r2SCAN+rVV10 gives Pt4Ge3Sb2Te3 in P-1 a net spin moment of 0.00 μB/atom.
a fit to the RPA's screening (on r2SCAN's bands) gives RbTaO3 in R3m a screening parameter of 1.41 Å⁻¹.